Computed values

We ran PBEsol+D3(BJ) on a Cs₃HF₂(001) slab in Immm (12.8-Å-thick slab) and found that its electron affinity is 0.67 eV.
When ordered Sn₀.₂₅Ge₀.₇₅ in P3m1 is calculated with DFT (PBEsol), the density of states within about 0.4 eV of the Fermi energy is 0.126 states/eV per atom.
We ran DFT (PBEsol) on NiFeSi in Cmcm (remark: not the ground state) and found that its net spin moment is 0.60 μB/atom.
We ran PBE+D3 on In4TeSeS2 in P3m1 (under -1.5% of biaxial strain in the (0001) plane (on the ordered crystal's own axes)) and found that its theoretical gap between the highest occupied and lowest unoccupied levels is 0.129 eV.
We ran PBE+D3(BJ) on an isolated sheet of Ga₂In₂SSe₃ in Cm (1L) and found that its energy of cleavage is 0.30 J/m2.
We ran HSE06@PBE on a (111) slab of cubic cesium hexabromostannate(IV) (18.7-Å-thick slab) and found that its theoretical band-gap energy is 2.53 eV.
We ran DFT (PBE) on Sn₃SiGe₂O₁₂ in P2 and found that its volume is 16.3 Å³ per atom.
When a GaAuLi₂(110) slab in F4̄3m (4.4-Å-thick slab) is calculated with r²SCAN+SOC, the density of states within about 0.2 eV of the Fermi energy is 0.223 states/eV per atom.
When an InCu₂ScO₄(112̄0) slab in P3̄m1 (6.4-Å-thick slab) is calculated with MACE-MPA-0 (machine-learned potential), the surface energy σ is 0.86 J/m2.
We ran r²SCAN+D3(BJ) on phosphorus at the sulfur position (site 3 of 4) in Mo₃NbS₈ in Pmm2 (dopant: P, 12.5%) and found that its lattice parameter along the a axis is 3.231 Å, its lattice parameter b is 11.93 Å, its unit-cell parameter c is 5.609 Å, its ⟨d_NN⟩ (dopant site, 3-fold coordination) is 2.404 Å and its change in average atomic volume is -1.011 %.
When a neutral vanadium vacancy in A15 trivanadium silicide in Pm3̄n (cell size N_atoms = 32) is calculated with AM05 (remark: doubtful), the density of states within about 0.4 eV of the Fermi energy is 1.090 states/eV per atom.
We ran PBE+D3(BJ) on neutral sulfur on the tungsten site in WTaSSe₃ in P3m1 (cell size N_atoms = 24) and found that its density of states within about 0.4 eV of the Fermi energy is 0.551 states/eV per atom.